Simulation summary

With r²SCAN, we obtain for an O atom (bonded to 3 In and 1 Ga; 3.83 Å from the defect) at an O vacancy (charge 0; the missing O was bonded to 2 In and 2 Zn; nearest metals In at 1.4 Å, Zn at 2.2 Å, Zn at 2.6 Å, Zn at 2.6 Å and In at 2.7 Å) in amorphous In-Ga-Zn oxide (In:Ga:Zn = 5:1:6) (remark: not checked against measurements; a learned potential made the glass; with the core hole its sign may differ) an initial-state O 1s core-level binding energy shift relative to the O average in the defect-free film of 0.21 eV and an initial-state ΔBE(O 1s) vs. the same atom without the defect of 0.13 eV.
With LAK on r2SCAN geometries, we obtain for an In atom (bonded to 4 O; 3.60 Å from the defect) at an O vacancy (charge 0; the missing O was bonded to 1 Ga and 2 Zn; nearest metals Ga at 1.6 Å, Zn at 1.7 Å, Zn at 1.7 Å, Zn at 3.0 Å and Zn at 3.2 Å) in amorphous 5:1:3 indium-gallium-zinc oxide (remark: such values missed their lab check, which had only other elements; a learned potential made the glass) a ¹¹⁵In quadrupolar coupling constant C_Q of -287 MHz.
Calculations on the gas-phase fragmentation of TiClBr2⁺ to Br⁺ and neutral TiClBr with ωB97M-V//ωB97X-D3(BJ) (remark: not checked against measurements; unsure, as CCSD(T) disagrees) yield a dissociation energy at 0 K of 6.28 eV.
Calculations on the reaction OH* + HexSH → C6H13S* + H2O (HexSH = hexanethiol) on model SiOCH: methylated a-SiO2, 2.8 Si-CH3 nm⁻², 1.4 OH nm⁻² (1.45 nm² slab cell, gas phase at 10 Pa) with transition-state theory on HSE06-D3(BJ)//r2SCAN+rVV10 (remark: r2SCAN+rVV10 missed its lab check on sticking probabilities; one patch of a glass that a learned potential made; the slab may have a lower form) yield a kB T² d ln k/dT for the reaction from the adsorbed state at 250 °C of 1.70 eV, a base-10 logarithm of the unimolecular rate constant from the adsorbed state in s⁻¹ at 250 °C of -4.5, a log10(k_−1/s⁻¹) for the reverse step at 250 °C of 2.3 and a lg of the reactive collision probability at the surface at 250 °C of -13.8.
With LAK on r2SCAN geometries, we obtain for an O atom (bonded to 3 Ga; 2.60 Å from the defect) at an O vacancy holding one H (charge -1; as H on metal; the missing O was bonded to 2 Ga and 2 Zn; nearest metals Ga at 1.1 Å, Ga at 1.7 Å, Zn at 2.5 Å, Ga at 3.2 Å and Zn at 3.4 Å) in non-crystalline Ga-Zn oxide of metal composition Ga:Zn = 2:1 (remark: such values missed their lab check; a learned potential made the glass; metals trap two of the electrons, and in HSE06 such forms are almost never as stable as charge +1; includes a lasting rearrangement of the glass) a ¹⁷O quadrupole coupling constant (C_Q) of 4.93 MHz.
Calculations on skutterudite LaPt4Ge12 (r2SCAN-relaxed structure) with r2SCAN + Boltzmann transport with a constant relaxation time (remark: this method missed its lab check on Hall coefficients for a constant mean free path) yield an ordinary RH (295 K, B → 0) of 1.57 ×10⁻¹⁰ m³/C.
Calculations on the reaction Ir(EtCp)(CO)2* → Ir(EtCp)(CO)* + CO* on Ir(111) with harmonic transition-state theory on rev-vdW-DF2 (remark: this method missed its lab check on barriers) yield a log10 of the forward rate constant in s⁻¹ at 200 °C of 10.5, a log10 of the forward rate constant in s⁻¹ at 300 °C of 10.9, a log10 of the forward rate constant in s⁻¹ at 400 °C of 11.3, a log10 kb (s⁻¹ per site, unit coverages) at 300 °C of 5.4 and a reactive sticking coefficient at 300 °C (log10) of 0.0.
Calculations on the gas-phase reaction SiCl3(NiPr2) → SiCl3 + NiPr2 with ωB97M-V//PBE0-D3(BJ) in PySCF (remark: not checked against measurements) yield a bond dissociation enthalpy (BDE) at 298 K of 407.2 kJ mol⁻¹.
Calculations on solid Zn(C8H16NS2)2 (C8H16NS2 has SMILES CCCN(C(=S)[S-])C(C)CC) (molecular crystal, space group P21/c, 4 formula units per primitive cell, an ordered model of a disordered crystal) with rev-vdW-DF2 (remark: this method missed its lab check on differences between like compounds) yield a zero-point energy change on sublimation of -4.2 kJ mol⁻¹.
Calculations on Heusler ScPt2Sn (r2SCAN-relaxed structure) with r2SCAN + spin-orbit coupling + Boltzmann transport with a constant relaxation time (remark: the same calculation in r2SCAN missed its lab check on Hall coefficients for a constant mean free path; the lattice has imaginary phonons at 295 K in one or more functionals) yield an ordinary RH (295 K, B → 0) of 0.776 ×10⁻¹⁰ m³/C.
Calculations on the Ag_Li point defect in R3c LiNbO3, located at the 180° domain wall with wall plane (11-20) (wall of Y type, charge 0, defect at (0.25, 0.25, 0.25) in the non-polar parent phase's rhombohedral cell, coverage of one defect per 82 Å² of wall) with r2SCAN on r2SCAN+rVV10 geometries (remark: not checked against measurements) yield an activation energy for the domain wall to step through the defect (easier direction) of 0.065 eV, a migration barrier for the domain-wall step through the defect, harder direction of 0.161 eV, an overall energy barrier for the domain wall to pass the defect, easier direction of 0.314 eV, a maximum cumulative energy rise as the domain wall passes the defect, harder direction of 0.315 eV and an energy barrier for moving the defect-free domain wall over the same wall area of 0.214 eV.
With ωB97M-V//r2SCAN+rVV10, we obtain for the reaction C6H11O* + H2O → C6H12O + OH* at a full inhibitor layer of 3-hexyne (bound by hexyne + H* → C6H11*; 2.5 per nm²) on amorphous HfO2 with 6.7 OH/nm² (cell footprint 1.19 nm²) (remark: r2SCAN+rVV10 missed its lab check on layers' densities and losses; one patch of a glass that a learned potential made) a surface reaction barrier starting from the adsorbed state of 0.96 eV, a transition-state energy referenced to the reactants at infinite separation of -0.06 eV, a ΔE_rxn (separated reactants → adsorbed products) of -0.22 eV, an overall energy change of reaction from isolated reactants to isolated products of 0.55 eV and a desorption energy of the gaseous by-product of 0.77 eV.
With transition-state theory on rev-vdW-DF2//r2SCAN+rVV10, we obtain for the reaction N-H* + MoO2Cl2 → N-MoO2Cl* + HCl at a full inhibitor layer of dichlorodimethylsilane (bound by SiMe2Cl2 + H* → SiC2H6Cl* + HCl; 2.6 per nm²), less one molecule per cell, on a-Si3N4 with an areal density of 4.3 per nm² for NH2 and 4.3 per nm² for NH (1.16 nm² slab cell, gas phase at 10 Pa) (remark: not checked against measurements; from a constrained structure, not a true saddle; its edge-sharing tetrahedra may be unusually reactive; one patch of a glass that a learned potential made; the products lie above the transition state; the slab has a lower form; with estimated vibrations) a log10 of the net rate per site in s⁻¹ at 250 °C, ignoring competing reactions of -0.2, a log10 of the net rate per site in s⁻¹ at 400 °C, ignoring competing reactions of 0.2 and a log10 of the net rate per site in s⁻¹ at 550 °C, ignoring competing reactions of 0.5.
With harmonic transition-state theory on RPBE//rev-vdW-DF2, we obtain for the elementary step N(CH3)3* + * → CH3N(CH2)CH3* + H* on W(110) a log10 of the forward rate constant in s⁻¹ at 200 °C of 6.5, a log10 of the forward rate constant in s⁻¹ at 300 °C of 7.6, a log10 of the forward rate constant in s⁻¹ at 400 °C of 8.3, a log10 kb (s⁻¹ per site, unit coverages) at 300 °C of 1.0 and a reactive sticking coefficient at 300 °C (log10) of -8.4.
With r2SCAN+rVV10, we obtain for CF adsorbed on Ru(0001), with a quarter layer of O in hcp hollows (2×2) (coverage 0.99 per nm², intact) (remark: at best metastable, as a reacted form is lower in r2SCAN+rVV10) a net Bader charge of the adsorbate of -0.43 e, a ΔΦ_ads of 0.17 eV and an adsorbate spin magnetic moment from Hirshfeld partitioning (absolute value) of 0.00 μ_B.
With r2SCAN+rVV10, we obtain for initially bare cubic TaN(100), after adsorbing 10.4 O per nm² (0.77 nm² cell) (remark: a rebuilt layer, which a real surface needn't reach; from a provisional projection; r2SCAN+rVV10's magnetism here may be an artefact; the slab may be too thin; the starting surface has a lower form) an initial mean ICOHP of intact Ta–N backbonds, surface Ta later bonded to 2 added O of -3.92 eV and an average Ta-N back-bond ICOHP after surface modification (unbroken bonds, surface Ta with 2 added O) of -4.52 eV.
With BEEF-vdW on rescaled rev-vdW-DF2 geometries, we obtain for substitutional Cl at the Ta site 4.0 Å below the Al-terminated Al3Ta(110) surface (Cl displaced from the lattice site after relaxation) (remark: the same calculation in rev-vdW-DF2 missed its lab check on pure metals) a formation energy of substitutional Cl on the Ta site relative to HCl(g) − 1/2 H2(g) and Ta(s) of 2.99 eV.
Calculations on V_O defect in amorphous In-Zn oxide, In/Zn = 5/1 (number of atoms: 174, sample index: 3, Fermi level: CBM, reference: ½O2) with HSE06 (relaxed in HSE06) (remark: a learned potential made the glass; not checked against measurements; corrected for the glass's own relaxation) yield a formation energy at the most stable site in charge state +2 of 0.98 eV and a formation energy at the most stable site in charge state 0 of 2.18 eV.
With rev-vdW-DF2, we obtain for the band of the rock of CH3 bonded to Si (the highest in wavenumber of 3 such; 3 modes per cell) at the reacting site after the step Ge-H* + SiMe3(NMe2) → Ge-SiMe3* + HNMe2 on Ge(100)-(2×1), with one H on each dimer atom (1.3 nm² cell) (remark: the product may have lower forms) an intensity-weighted band center in the harmonic approximation of 826 1/cm.
With HSE06 (relaxed in HSE06) + transition-state theory with r2SCAN prefactors, we obtain for H_i defect in amorphous Ga-Zn oxide, cation ratio Ga:Zn = 1:1 (162-atom supercell, sample 1) (remark: a learned potential made the glass; the activation energy is too high, to judge by measurements) an Ea(D) of the defect (q = +1, 100–400 °C) of 1.30 eV and a log10 of the pre-exponential factor of the diffusion coefficient in cm²/s, q = +1, from 100 to 400 °C of -0.5.
Calculations on the reaction Al* + CH3OH(g) → Al(OCH3)* + H* (on O) at a top Al atom (originally bonded to 3 O) on bare α-Al2O3(0001) (1.37 nm² cell) with RPBE//r2SCAN+rVV10 (remark: not checked against measurements) yield a reaction energy of ligand uptake of -1.28 eV.
Calculations on Al on Hf's site in a stack of monoclinic HfO2(001) between Ti3AlC(001) electrodes (8.5 Å from the electrode's outer plane at interface 2, in the monoclinic HfO2, at a site bonded to 7 O, 7.5×10¹³ per cm²) with LAK (remark: one site in one model) yield a defect charge state q at the Fermi level of the electrode of -1 e, a number of electrons transferred from the defect to the electrode (Bader) of -0.16 and a qB(Al), the net Bader charge of 2.60 e.
With HSE, we obtain for polar orthorhombic (Pca21) ZrO2 with La on 3.12% of the cation sites, Al on 3.12% of the cation sites and compensating vacancies on 1.56% of the O sites (stress-free, one quasi-random Zr30LaAlO63 cell) a mean static dielectric constant at fixed strain of 25.2, an εa at fixed strain (static, long axis) of 22.1, a static dielectric constant along b at fixed strain of 25.8 and a static dielectric tensor component ε33 at fixed strain, with 3 along the polar axis c of 27.6.
Calculations on Pca2_1 Hf0.5Zr0.5O2:Ge with 3.12% Ge on the cation sublattice and 3.12% uncompensated O vacancies on the O sublattice (zero stress, one Zr16Hf15GeO62 special quasirandom structure (SQS)) with r2SCAN+rVV10 (remark: not checked against measurements) yield a Hill-averaged bulk modulus of 201 GPa and a polycrystalline shear modulus in the Hill approximation of 104 GPa.
Calculations on the reaction GaH2(NH3)(g) + e⁻ → GaH(NH3)(g) + H⁻(g) with r2SCAN-D4//ωB97X-D3(BJ) (remark: not checked against measurements) yield a thermochemical threshold at 0 K of 1.46 eV.
With ωB97M-V//PBE0-D3(BJ), we obtain for the gas-phase reaction [BH2I]2 → 2 BH2I (remark: not checked against measurements) a Δ_dissH(298 K) of 104.6 kJ mol⁻¹, a reaction free energy at 298 K and 1 bar of 54 kJ mol⁻¹, a reaction free energy at 500 K and 1 bar of 18 kJ mol⁻¹ and a reaction free energy at 700 K and 1 bar of -18 kJ mol⁻¹.
Calculations on the reaction SiCl* → Cl* + Si* on Si-terminated ZrSi2(021) (axes c < a < b) with harmonic transition-state theory on optB88-vdW//rev-vdW-DF2 (remark: the same calculation in rev-vdW-DF2 missed its lab check on barriers) yield a log10 of the forward rate constant in s⁻¹ at 200 °C of 6.3, a log10 of the forward rate constant in s⁻¹ at 300 °C of 7.4, a log10 of the forward rate constant in s⁻¹ at 400 °C of 8.2 and a log10 kb (s⁻¹ per site, unit coverages) at 300 °C of 3.8.
With scalar-relativistic r2SCAN, we obtain for the technetium–antimony neutral-atom pair in isolation (positive sign corresponds to δ+ on Sb, lowest electronic state obtained) an electric dipole moment at an internuclear distance of 0.8 Å of 1.78 D, an electric dipole moment at an internuclear distance of 0.9 Å of 1.85 D, an electric dipole moment at an internuclear distance of 1 Å of 0.49 D, an electric dipole moment at an internuclear distance of 1.1 Å of 0.55 D, an electric dipole moment at an internuclear distance of 1.2 Å of 0.39 D and an electric dipole moment at an internuclear distance of 1.3 Å of 0.74 D.
With DD-PBE0 on HSE06 geometries, we obtain for Ge substituting for N (Ge_N) in hexagonal GaN (q = 0, S = 1/2, approximately C1 symmetry) a total spin population on the Ga atoms of 0.25 electrons, a total spin population on the Ge atoms of 0.39 electrons and a total spin population on the N atoms of 0.36 electrons.
Calculations on an O atom (neighbours Ga at 1.82 Å (which has 4 O), Zn at 1.95 Å (4 O), In at 2.02 Å (6 O), In at 2.61 Å (6 O); 3.82 Å from the defect) at an O vacancy (charge +2; the missing O was bonded to 1 In, 1 Ga and 1 Zn; nearest metals Zn at 2.3 Å, In at 3.3 Å, Ga at 3.3 Å and In at 3.6 Å) in amorphous InGaZnO4 of low density (4.75 g/cm³) with r²SCAN (remark: such values missed their lab check; a learned potential made the glass; the sign means little, as η is near 1) yield a ¹⁷O quadrupole coupling constant (C_Q) of 3.88 MHz and a η (EFG) of 0.94.
With r²SCAN, we obtain for PtAl2 [Fm-3m] (fluorite-type structure, in tension along [100], other stresses relaxed) a strain perpendicular to both the pulling direction and [010] at 1% axial extension of -0.4 %, a strain perpendicular to both the pulling direction and [010] at 2.5% axial extension of -1.0 %, a strain perpendicular to both the pulling direction and [010] at 5% axial extension of -1.9 % and a strain perpendicular to both the pulling direction and [010] at 7.5% axial extension of -2.8 %.
Calculations on a Zn atom (neighbours O at 1.89, 2.11, 2.15 and 2.15 Å; H at 1.85 Å; nearest metal Ga at 2.89 Å; 1.85 Å from the defect) at an O vacancy holding two H (charge +2; as one H on metal and a hydroxyl; the missing O was bonded to 2 In and 2 Zn; nearest metals Zn at 1.9 Å, In at 2.2 Å, In at 2.2 Å, Zn at 2.6 Å and Zn at 3.5 Å) in amorphous 2:1:1 indium-gallium-zinc oxide with HSE06 ΔSCF on r2SCAN geometries (remark: not checked against measurements; a learned potential made the glass; without the cell's charged background, about 0.2 eV higher per unit of positive charge) yield a ΔBE(Zn 2p) relative to the Zn mean in the defect-free film of 0.53 eV.